Simulation summary

Sr-Pt compound Sr4Pt (#64) by r2SCAN+rVV10 -> total magnetic moment per atom 0.0 μB/atom
Ti12O23(O2) (#8), gap: HSE06, wavelength: 589, thickness: 500 by r2SCAN with independent particles and HSE06's gap, at long wavelengths -> independent-particle refractive index in the long-wavelength limit 2.22, static birefringence Δn (IPA) 0.071
Rb2CuP (Cmcm) by r2SCAN+rVV10 -> bulk modulus B 24 GPa
RbErS2 (R-3m), (0001) surface by r2SCAN -> surface energy per unit area 0.6 J m⁻²